DFT results

PdNi2Au2In [P3m1] / SevenNet-l3i5 (machine-learned potential) (remark: without LO-TO splitting) / maximum zone-center phonon frequency (no LO-TO splitting): 198 cm-1
KTlZn2P2 [P-3m1] / r2SCAN (remark: without LO-TO splitting) / maximum zone-center phonon frequency (no LO-TO splitting): 342 cm-1
Cs4Ag2AsBi [Amm2] / MACE-MPA-0+D3(BJ) (machine-learned potential) (remark: without LO-TO splitting) / maximum zone-center phonon frequency (no LO-TO splitting): 202 cm-1
monoclinic C₇H₃IN₄ [P2₁], pressure: 3 GPa / r²SCAN+D3(BJ) (remark: without LO-TO splitting) / maximum zone-center phonon frequency (no LO-TO splitting): 3243 cm-1
tetragonal Al₅MoRh₄ [P4/mmm] / PBEsol (remark: without LO-TO splitting) / maximum zone-center phonon frequency (no LO-TO splitting): 407 cm-1
trigonal La₂Al₃LuO₉ [P3m1] / SevenNet-0 (machine-learned potential) (remark: without LO-TO splitting) / maximum zone-center phonon frequency (no LO-TO splitting): 683 cm-1
tetragonal Cd₆LaSc [P4/mmm] / PET-OMAD-S (machine-learned potential) (remark: without LO-TO splitting) / maximum zone-center phonon frequency (no LO-TO splitting): 184 cm-1
rhombohedral ordered Cd₀.₇₅Zn₀.₂₅Se₀.₅Te₀.₅ [R3m] / Stillinger-Weber (force field) (remark: without LO-TO splitting) / maximum zone-center phonon frequency (no LO-TO splitting): 270 cm-1